otherwise H-covered Si(001)-(2×1) with SB steps (nonrebonded), reaction Br* + H* → HBr(g) (recombinative desorption) at two neighbouring atoms of a step's edge (Ge-Br and Ge-H), 4.73 nm² surface cell by transition-state theory on HSE06-D3(BJ)//r2SCAN+rVV10 with a ωB97M-V cluster correction (remark: r2SCAN+rVV10 missed its lab check on barriers; a spin crossing wasn't calculated; a state with two lone dangling bonds may have a lower, spin-polarized form; the products lie above the transition state; the saddle may be that of another motion) -> base-10 logarithm of the barrier-crossing rate constant in s⁻¹ at 400 °C -6.0, base-10 logarithm of the barrier-crossing rate constant in s⁻¹ at 600 °C -1.6, base-10 logarithm of the barrier-crossing rate constant in s⁻¹ at 800 °C 1.2, base-10 logarithm of the barrier-crossing rate constant in s⁻¹ at 1000 °C 3.1
clean Si(001)-(2×1) surface, reaction Si4H10(g) → Si2H5* + Si2H5* (dissociative adsorption; the two halves go to facing atoms of two dimer rows) at whichever two nearby dimer atoms give the lowest path (bare Si and bare Si), 2.36 nm² surface cell by transition-state theory on HSE06-D3(BJ)//r2SCAN+rVV10 (remark: r2SCAN+rVV10 missed its lab check on barriers; a lower path may exist; a state with two lone dangling bonds may have a lower, spin-polarized form) -> log₁₀ of the first-order rate constant for reaction from the adsorbed state, in s⁻¹, at 400 °C 9.8, log₁₀ of the first-order rate constant for reaction from the adsorbed state, in s⁻¹, at 600 °C 10.5, log₁₀ of the first-order rate constant for reaction from the adsorbed state, in s⁻¹, at 800 °C 10.8, log₁₀ of the first-order rate constant for reaction from the adsorbed state, in s⁻¹, at 1000 °C 11.1
α-cristobalite SiO2(101) with 4.9 Q3 silanols (single Si-OH) per nm², reaction O-H* + SiMe3Cl → O-SiMe3* + HCl (first ligand exchange), 1.63 nm² surface cell by transition-state theory on rev-vdW-DF2//r2SCAN+rVV10 (remark: r2SCAN+rVV10 missed its lab check on barriers) -> log₁₀ of the first-order rate constant for reaction from the adsorbed state, in s⁻¹, at 300 °C 2.8, log₁₀ of the first-order rate constant for reaction from the adsorbed state, in s⁻¹, at 400 °C 4.1